C2 Ca1 Cd1 N4 (R-3m) by HSE → enthalpy of formation -0.40 eV atom⁻¹
LiMgCoNiGe2 (Pmm2) by r²SCAN → mean atomic volume 15.3 Å3/atom